Computed values

1. Ta3W2Ru (P4/mmm), (110) surface, 6.8 Å film: HSEsol (remark: doubtful: it includes the strain energy of another functional's geometry) surface energy 3.53 J/m²
2. Mn2Rh3Sb (P-3m1), Cu substituting for Mn, 1 in 12: rMS-RPBEl (remark: doubtful: it includes the strain energy of another functional's geometry) substitution energy 0.62 eV